First-principles data

| crystal | case | functional | remark | result |
|---|---|---|---|---|
| reaction of Cu(iPr-amd) with O in the gas phase to form Cu(CH3CH(CH3)NC(CH3)NC(CH3)CH3) + OH | iPr-amd: N,N'-diisopropylacetamidinate | PW6B95-D3(BJ)//ωB97X-D3(BJ) | the same calculation in ωB97M-V missed its lab check on activation energies; the saddle lies below the separated products | activation enthalpy at 298 K (from separated reactants, triplet path) -179.5 kJ/mol |
| bare Si(111), with adatoms and rest atoms (2×2) | Cl atom (bonded to Si of the surface) of reacted SiH2Cl2 (split into ClH2Si (on Si) and Cl (on Si)), coverage 0.65 per nm² | r²SCAN+rVV10 | the real surface's full reconstruction is left out; other products may be lower | bond length Cl-Si (to the surface) 2.07 Å; height above the adsorbate-free surface's top heavy atom 2.3 Å |
| NbCp adsorbed on Si-terminated NbSi2(10-12) precovered with 15.6 Si per nm² | 1.53 nm² cell | optB88-vdW//rev-vdW-DF2 | the same calculation in rev-vdW-DF2 missed its lab check on clean surfaces; the layer is metastable | formation energy (against Nb(s), CH4(g) and H2(g)) 3.59 eV; change in adsorption energy from the clean surface (positive if weaker) 0.27 eV |
| six-coordinate site of α-AlF3(01-12) | reaction Al* + 3 F* + 2 Hacac(g) → Al vacancy + AlF(acac)2(g) + 2 HF(g) at a top Al atom (originally bonded to 6 F), in-plane supercell area: 1.92 nm2 | HSE06-D3(BJ)//r²SCAN+rVV10 | r2SCAN+rVV10 missed its lab check on which materials etch | overall reaction energy per atom removed 4.20 eV |